Computed values

Formula; Space group; System; Theory; Remark; Electron affinity [eV]; expt.
ordered AlP₀.₇₅As₀.₂₅ (010); Cm; 7.8 Å thick layer; rev-vdW-DF2; -; 4.5; -
W₂MoTe₂S₂Se₂; -; two-dimensional crystal; WC; -; 3.8; -
ScAlO3; R3c; (11-20) surface, 10.1 Å film; PBEsol; -; 2.8; -
Hf₂ZrSe₃S₃; -; two-dimensional crystal; PW91; -; 5.1; -
InGaO₃ (0001); R3̄; 4.8 Å thick layer; PBEsol; -; 4.1; -
HfZrO4; Pmmn; (010) surface, 7.1 Å film; PBE; -; 2.3; -
double perovskite LiLa₂TaO₆ (010); -; 5.8 Å thick layer; vdW-DF-cx; -; 1.5; -
SnBiSbTe₄; P2₁/m; two-dimensional crystal, 1 monolayer; rev-vdW-DF2; -; 4.5; -
Bi2Sb2SeSTe4; -; sheet; r²SCAN+D3(BJ); doubtful; 4.9; -
4H-SnSe₂; -; two-dimensional crystal, 3-layer; PBE+D3(BJ); doubtful; 5.3; SnSe2 (P-3m1): electron affinity 5.18 eV (n-type)
trirutile MgTa₂O₆ (001); -; 4.6 Å thick layer; HSE06@PBE; -; 5.0; -
ordered In₀.₅Sc₀.₅N (112̄0); P3m1; 3.5 Å thick layer; PBEsol; -; 3.0; -
chalcopyrite LiInSe₂ (110); -; 8.4 Å thick layer; LDA; -; 4.4; -
WMoS4; Pmmn; sheet, 2 layers; LDA; -; 4.4; -
MgCuO₂ (100); Pmn2₁; 6.6 Å thick layer; PBEsol; -; 5.2; -
GeSb₂SeTe₃; R3m; two-dimensional crystal, 2-layer; rev-vdW-DF2; doubtful; 4.9; -